DFT results

harmonic transition-state theory on optB88-vdW//rev-vdW-DF2 gives the reaction CHOH* → HCO* + H* on Ru(10-15) (remark: the same calculation in rev-vdW-DF2 missed its lab check on barriers) a decadic logarithm of the forward rate coefficient in s⁻¹ at 200 °C of 7.6, a decadic logarithm of the forward rate coefficient in s⁻¹ at 300 °C of 8.5, a decadic logarithm of the forward rate coefficient in s⁻¹ at 400 °C of 9.1 and a log10 of the site-normalized backward rate constant in s⁻¹ at unit coverages, 300 °C of 1.0.

rev-vdW-DF2//r2SCAN+rVV10 gives COS on freestanding 1L-MoS<sub>2</sub> (not dissociated, surface concentration 0.72E14 cm-2) (remark: not checked against measurements) an adsorption energy E<sub>ads</sub> (negative = exothermic) of -0.20 eV.

rev-vdW-DF2 predicts that Pt_3/Ge(100)-p(2×2), clean, asymmetric dimers (most stable isomer identified, with any surface reaction) (remark: the same calculation in r2SCAN+rVV10 missed its lab check; an atom lies within the surface; it reacts with the surface, and a lower structure may well be missing) has a cluster binding energy per atom vs. separated adatoms on the surface (positive = bound) of 0.75 eV and an energy per atom relative to the bulk metal of 0.03 eV.

r2SCAN+rVV10 gives the reaction O-H* + Hf(MeCp)2Me(OMe) → O-Hf(MeCp)2Me* + MeOH (Hf(MeCp)2Me(OMe) = methoxo(methyl)bis(methylcyclopentadienyl)hafnium) at a full inhibitor layer of trimethoxy(propyl)silane (bound by Si(nPr)(OMe)3 + H* → SiC5H13O2* + CH4O; 2.8 per nm²), less one molecule per cell, on amorphous SiO<sub>2</sub> film surface with an areal OH density of 4.1/nm² (1.45 nm² surface unit cell) (remark: not checked against measurements; one patch of a glass that a learned potential made; the slab has a lower form) an E<sub>TS</sub> relative to the separated reactants of -0.04 eV, an E<sub>TS</sub> − E<sub>IS</sub>, with the adsorbed state as initial state (IS) of 0.84 eV, a ΔE<sub>TS</sub> = E<sub>TS</sub>(with inhibitor) − E<sub>TS</sub>(without inhibitor), best site on each surface of 0.77 eV and an overall reaction energy, separated reactants to separated products of -0.03 eV.

PBE0-D3(BJ)//ωB97X-D3(BJ) gives the gas-phase dissociative ionization e⁻ + Lu(OH)3 → Lu(OH)2⁺ + OH + 2 e⁻ (remark: not checked against measurements) a thermochemical onset at 0 K of 11.04 eV.

r2SCAN with semicore states predicts that an In atom (bonded to 6 O at 2.14 to 2.29 Å) in amorphous InGaZnO4 (cooled at 3 K/ps) (defect-free, quenched sample 8) (remark: such values missed their lab check, which had only other elements; a learned potential made the glass) has an indium-115 quadrupolar coupling C_Q of 148 MHz.

HSE06 on r2SCAN geometries gives a Ga atom (neighbours O at 1.83, 1.84 and 1.89 Å; nearest metal Ga at 2.82 Å; 3.1 Å from the defect) with the most spin in its sphere at an O vacancy holding one H (charge 0; as H on metal; the missing O was bonded to 3 Ga; nearest metals Ga at 1.8 Å, Ga at 2.0 Å, Ga at 2.7 Å, Ga at 3.1 Å and Ga at 3.4 Å) in amorphous In-Ga-O with In:Ga = 1:5 (remark: a learned potential made the glass; this form is never the stable one in HSE06) an integrated s spin density within the atom's PAW sphere of 0.146 electrons, a p-orbital spin population in the atom's PAW sphere of 0.115 electrons and a n<sub>d</sub>↑ − n<sub>d</sub>↓ in the atom's PAW sphere of 0.009 electrons.

r2SCAN+rVV10 gives wurtzite AlN with Sc on 16.7% of the cation sites ((0001) film at +2% biaxial strain, one quasi-random Al40Sc8N48 cell) a (Z*<sub>11</sub> + Z*<sub>22</sub>)/2 of Al, mean, with axis 3 along c of 2.59 e, a mean BEC of Al along c of 2.76 e, a (Z*<sub>11</sub> + Z*<sub>22</sub>)/2 of Sc, mean, with axis 3 along c of 2.94 e, a mean BEC of Sc along c of 3.31 e, a (Z*<sub>11</sub> + Z*<sub>22</sub>)/2 of N, mean, with axis 3 along c of -2.65 e and a mean BEC of N along c of -2.85 e.

harmonic transition-state theory on rev-vdW-DF2 gives the reaction of adsorbed Si<sub>2</sub>H<sub>6</sub> with adsorbed I to form adsorbed SiH<sub>3</sub>SiH<sub>2</sub> and adsorbed HI on the Si-terminated (10-12) facet of NbSi<sub>2</sub> (remark: this method missed its lab check on barriers; only an estimate, as no saddle converged) a log10(k<sub>f</sub>/s⁻¹) at 200 °C, per site at unit coverages of -0.3, a log10(k<sub>f</sub>/s⁻¹) at 300 °C, per site at unit coverages of 2.1, a log10(k<sub>f</sub>/s⁻¹) at 400 °C, per site at unit coverages of 3.8 and a log10 of the site-normalized backward rate constant in s⁻¹ at unit coverages, 300 °C of 8.7.

transition-state theory on ωB97M-V//r2SCAN+rVV10 gives the reaction N-H* + Mo(MeCp)(CO)2(NO) → N-Mo(CO)2(NO)* + MeCpH (Mo(MeCp)(CO)2(NO) = dicarbonyl(methylcyclopentadienyl)(nitrosyl)molybdenum) at a full inhibitor layer of acetylacetone (enol) (bound by Hacac + NH2* → C5H7O2* + NH3; 3.4 per nm²), less one molecule per cell, on amorphous Si3N4 with 4.3 NH2 and 4.3 NH per nm² (1.16 nm² cell, gas at 10 Pa) (remark: not checked against measurements; an unconfirmed saddle; its edge-sharing tetrahedra may be unusually reactive; one patch of a glass that a learned potential made; the slab has a lower form; with estimated vibrations) a log10 of the first-order rate constant for reaction of the adsorbed species, in s⁻¹, at 250 °C of -14.6.

ωB97M-V//ωB97X-D3(BJ) predicts that gaseous HfCl(OEt)⁻ (anion of: chloro(ethoxo)hafnium) has a ground-state spin multiplicity (2S + 1) of 2.

scalar-relativistic CCSD(T) gives an isolated pair of neutral Na and Br atoms (lowest electronic state found, relative to the separate atoms) (remark: not checked against measurements) an interatomic potential at 1.8 Å of 0.160 eV and an interatomic potential at 2 Å of -2.243 eV.